Simulation summary

PET-MAD run on (101) HoCoC surface (P42/mmc) finished: adsorption energy of whole CH4 by a learned potential, which relaxed the structures = -0.48 eV